| crystal | symmetry | case | functional | result |
|---|---|---|---|---|
| TaWAu | - | (100) film, about 8 Å thick, with Ag for the outermost Au | r²SCAN | average DOS within approximately ±0.2 eV of the Fermi level 0.679 states/eV per atom |
| TiCo3 | P63/mmc | (0001) surface, 6.2 Å film | PBEsol+SOC | average DOS within approximately ±0.2 eV of the Fermi level 1.158 states/eV per atom; largest on-site spin moment 1.235 μB; maximum on-site orbital magnetic moment (absolute value) 0.063 μB |
| Ba<sub>3</sub>LaO<sub>4</sub> | C2/m | (010) surface plane, 5.7 Å thick film | HSE06 | average DOS within approximately ±0.2 eV of the Fermi level 0.234 states/eV per atom |
| MgLaYAl | F-43m | - | v2-sregTM | average DOS within approximately ±0.2 eV of the Fermi level 0.644 states/eV per atom; average v<sub>F</sub> 2.978 10⁵ m/s |